Simulation summary

## spinel Al$_2$CdO$_4$ in No. 227
PBE results
unit cell dimension a: 8.476 Å
ρ: 5.025 g/cc
average distance from each atom to its closest neighbor: 1.986 Å
Cd–neighbour distance averaged over the 4 closest atoms: 2.135 Å

## ordered HgSe$_{0.5}$Te$_{0.5}$ in No. 160
r2SCAN results
unit cell dimension a: 4.515 Å
lattice constant c: 22.15 Å

## rock-salt TiC in No. 225, W-on-Ti substitution (W$_{\mathrm{Ti}}$), 1 in 16
r2SCAN results
unit cell dimension a: 4.332 Å
⟨d$_{NN}$⟩ (dopant site, 6-fold coordination): 2.153 Å
lattice volume change on a per-atom basis: -0.066 %

## Mo$_3$TiC$_2$Si$_2$ in No. 156, Fe-on-Mo substitution (Fe$_{\mathrm{Mo}}$) (site 2 of 3), 16.7% Fe
PBEsol results
unit cell dimension a: 3.050 Å
lattice constant c: 12.09 Å
⟨d$_{NN}$⟩ (dopant site, 3-fold coordination): 1.890 Å
lattice volume change on a per-atom basis: -2.928 %

## A15 IrNb$_3$
r2SCAN results
unit cell dimension a: 5.149 Å
experimental value: a = 5.136 Å (Cr3Si type (A15))

## Zr3CN in R3c, S substituting for C, 1 in 6
r2SCAN results
unit cell dimension a: 5.744 Å
lattice constant c: 16.06 Å
⟨d$_{NN}$⟩ (dopant site, 6-fold coordination): 2.477 Å
lattice volume change on a per-atom basis: 2.238 %

## PdCo$_3$ in No. 47
PBEsol results
unit cell dimension a: 2.579 Å
unit cell dimension b: 3.496 Å
lattice constant c: 5.188 Å
ρ: 10.06 g/cc
average distance from each atom to its closest neighbor: 2.429 Å
shortest nearest-neighbor distance: 2.335 Å

## InGa2Al2As5 in Cm, Sn substituting for Al (site 1 of 2), 1 in 6
PBEsol results
unit cell dimension a: 7.133 Å
unit cell dimension b: 4.109 Å
lattice constant c: 16.86 Å
⟨d$_{NN}$⟩ (dopant site, 4-fold coordination): 2.664 Å
lattice volume change on a per-atom basis: 2.101 %

## ordered In$_{0.5}$Ga$_{0.5}$P$_{0.5}$As$_{0.5}$ in No. 8
PBE results
unit cell dimension a: 15.32 Å
unit cell dimension b: 4.107 Å
lattice constant c: 7.171 Å

## Zr5SiSb3 in P63/mcm, Sn substituting for Sb, 16.7% Sn
LDA results
unit cell dimension a: 8.512 Å
lattice constant c: 5.750 Å
⟨d$_{NN}$⟩ (dopant site, 13-fold coordination): 3.156 Å
lattice volume change on a per-atom basis: 0.135 %

## HfZrTi2O8 in P2
PBEsol results
unit cell dimension a: 4.775 Å
unit cell dimension b: 5.612 Å
lattice constant c: 5.011 Å

## ZrTi2VC4 in Pmmm, Nb substituting for V, 1 in 4
PBE results
unit cell dimension a: 3.116 Å
unit cell dimension b: 4.426 Å
lattice constant c: 6.248 Å
⟨d$_{NN}$⟩ (dopant site, 6-fold coordination): 2.197 Å
lattice volume change on a per-atom basis: 1.484 %

## ordered W$_{0.5}$Mo$_{0.5}$S$_{1.5}$Se$_{0.5}$ in No. 160, Br-on-Se substitution (Br$_{\mathrm{Se}}$), under -1.5% of biaxial strain in the (0001) plane (on the ordered crystal's own axes), 1 in 4
rev-vdW-DF2 results
unit cell dimension a: 3.157 Å
lattice constant c: 38.06 Å
⟨d$_{NN}$⟩ (dopant site, 3-fold coordination): 2.652 Å
lattice volume change on a per-atom basis: 0.665 %

## layered LiCoO2 in R-3m, Pb substituting for Co, 1 in 7
PBEsol results
unit cell dimension a: 2.906 Å
lattice constant c: 14.04 Å
⟨d$_{NN}$⟩ (dopant site, 6-fold coordination): 2.165 Å
lattice volume change on a per-atom basis: 8.445 %

## SiGe in P3m1, P substituting for Ge, 1 in 18
PBEsol results
unit cell dimension a: 3.918 Å
lattice constant c: 6.390 Å
⟨d$_{NN}$⟩ (dopant site, 4-fold coordination): 2.347 Å
lattice volume change on a per-atom basis: -0.831 %

## NbScO$_4$ in No. 4
PBE results
unit cell dimension a: 3.698 Å
unit cell dimension b: 5.249 Å
lattice constant c: 8.284 Å